mBEEF run on monoclinic Y2Al3Si2 [C2/m], (100) in-plane biaxial strain of -2.4% finished: average DOS within approximately ±0.2 eV of the Fermi level = 0.270 states/eV per atom
HSE12 run on monoclinic Ti4Mo3 [Cm], (010) in-plane biaxial strain of -2% finished: average DOS within approximately ±0.2 eV of the Fermi level = 0.679 states/eV per atom
r2SCAN run on rhombohedral Ir3Co4 [R3m] finished: average DOS within approximately ±0.2 eV of the Fermi level = 0.929 states/eV per atom, spin polarization near the Fermi level = -39.96 %, largest local spin magnetic moment μ_spin = 2.024 μ_B
r2SCAN run on tetragonal SrCaCo4C4 [I422] finished: average DOS within approximately ±0.2 eV of the Fermi level = 0.518 states/eV per atom
revTPSS run on tetragonal BaPtSi3 [I4mm], (001) in-plane biaxial strain of -3% finished: average DOS within approximately ±0.2 eV of the Fermi level = 0.294 states/eV per atom, E(ε) − E(0) = 22.05 meV atom⁻¹, average of the two in-plane principal stresses (tension taken as positive) = -6.367 GPa
TM run on rhombohedral Mo2ZnC [R-3m] finished: average DOS within approximately ±0.2 eV of the Fermi level = 0.762 states/eV per atom, mean Fermi velocity ⟨vF⟩ = 3.550 10⁵ m/s
PBEsol run on rhombohedral CrMo2C2 [R-3m], constrained to the VMo2C2 lattice finished: average DOS within approximately ±0.2 eV of the Fermi level = 0.844 states/eV per atom, spin polarization near the Fermi level = 37.52 %, largest local spin magnetic moment μ_spin = 1.150 μ_B
HSE06 run on orthorhombic CoIn2 [Cmc2_1], P = 7.5 GPa finished: average DOS within approximately ±0.2 eV of the Fermi level = 0.281 states/eV per atom
r2SCAN run on tetragonal MgNiN [P4/mmm] (remark: doubtful: the average over energy may be far from the value at the Fermi level itself, and can even change the other way) finished: average DOS within approximately ±0.2 eV of the Fermi level = 0.650 states/eV per atom
PBEsol run on FeRh3 [P63/mmc], on the lattice of NbRh3 finished: average DOS within approximately ±0.2 eV of the Fermi level = 1.445 states/eV per atom, spin polarization near the Fermi level = 34.53 %, largest local spin magnetic moment μ_spin = 3.050 μ_B
r2SCAN run on tetragonal Na2HfTaO6 [P4/mmm] finished: average DOS within approximately ±0.2 eV of the Fermi level = 0.516 states/eV per atom
SG4 run on tetragonal NiCo2Ge2 [P4/mbm] finished: average DOS within approximately ±0.2 eV of the Fermi level = 0.708 states/eV per atom
rev-vdW-DF2 run on trigonal Sn3SSe3Te2 [P3m1] finished: average DOS within approximately ±0.2 eV of the Fermi level = 0.327 states/eV per atom
r2SCAN run on TiAl3-type VPt3 finished: average DOS within approximately ±0.2 eV of the Fermi level = 0.763 states/eV per atom, mean Fermi velocity ⟨vF⟩ = 3.981 10⁵ m/s, spin polarization near the Fermi level = 43.11 %, largest local spin magnetic moment μ_spin = 1.295 μ_B; vs observed: VPt3 (phase not stated): ordered moment 1 μB (for V, 1.7 K, atomically ordered)
HSE06 run on HfTiZr4Si4 [P4/m], +2% biaxial strain in the (001) plane, other dimensions held finished: average DOS within approximately ±0.2 eV of the Fermi level = 0.611 states/eV per atom, E(ε) − E(0) = 15.60 meV atom⁻¹, average of the two in-plane principal stresses (tension taken as positive) = 6.684 GPa
PBEsol run on rhombohedral Hf2Mn3Ir [R-3m], FM configuration finished: average DOS within approximately ±0.2 eV of the Fermi level = 1.196 states/eV per atom, spin polarization near the Fermi level = -1.45 %, largest local spin magnetic moment μ_spin = 0.686 μ_B